DFT results

gamma-SeO₂ (space group Pmc2₁), -2% biaxial strain parallel to (001)
functional: rev-vdW-DF2
remark: doubtful
hole mass (harmonic mean over directions): 2.471 m_e

BaYAlO₄ (space group Imma), constrained to the BaScAlO₄ lattice
functional: r2SCAN
calculated smallest direct gap: 3.274 eV